A (110) slab of tetragonal LaOBiTe₂ [P4/nmm, #129] (4.2 Å thick film) was studied in DFT-r2SCAN (remark: doubtful: the cells may differ in a second way, such as a distortion that only some of them made, so their differences needn't come from the stated change), where its electron affinity χ equals 4.08 eV.

Within r²SCAN+D3(BJ)-ATM, orthorhombic GeSiO₄ [C222₁, #20] is found to have an average ε∞ of 2.469 and a zero-frequency electronic refractive index (directional average) of 1.571.

Within MACE-MPA-0 (machine-learned potential), rhombohedral Sc₂Al₃In₃O₁₂ [R3, #146] is found to have a cell volume per atom of 11.0 A^3/atom.

Hf3AlN [Cmcm] was studied in DFT-r2SCAN, where its cell volume per atom equals 16.5 A^3/atom.

Within r²SCAN+D3(BJ), Cl substituting for Se in HfSSe [P3m1] (1 in 9) is found to have a cell length a of 3.661 Å, a length of lattice vector c of 6.053 Å, a doped-site bond distance d_avg, averaged over the 3 nearest neighbours of 2.674 Å and a relative change in volume per atom of -0.816 %.

A neutral B interstitial in tetragonal Ti₂TaNbRu₄ [P4/mmm, #123] (relative to the pure elements, supercell of 32 atoms) was studied in DFT-r2SCAN (remark: doubtful: it includes the strain energy of another functional's geometry), where its E_f equals 0.91 eV.

A (101̄0) slab of wurtzite MgTe (15.8 Å thick film) was studied in DFT-r2SCAN (remark: doubtful: it includes the strain energy of another functional's geometry), where its surface energy equals 0.36 J m⁻².

hexagonal Ag₃Li₃Ga₂ [P6̄m2, #187] was studied in DFT-PBEsol, where its DOS within ~0.4 eV of EF equals 0.342 states/eV per atom.

Neutral Sb on the As site (site 2 of 2) in orthorhombic Al₂AsSb [C222, #21] (relative to the pure elements, supercell of 24 atoms) was studied in DFT-PBE (remark: doubtful: it includes the strain energy of another functional's geometry), where its E_f equals 0.93 eV.

A substitutional Mg impurity at the In site in monoclinic In₂GeSiO₇ [Cm, #8] (x_Mg = 25%) was studied in DFT-PBEsol, where its total spin magnetic moment of the cell equals 1 Bohr magnetons and its largest local spin magnetic moment μ_spin equals 0.174 Bohr magnetons.

A (101̄0) slab of L11 NiCu (5.0 Å thick film) was studied in AM05, where its WF equals 4.60 eV.

Within DFT-PBEsol, a neutral N vacancy (next to 1 Hf and 3 Zr) in rhombohedral HfZrN₂I₂ [R3m, #160] (relative to the pure elements, supercell of 24 atoms) (remark: doubtful: it includes the strain energy of another functional's geometry) is found to have an E_f of 3.53 eV.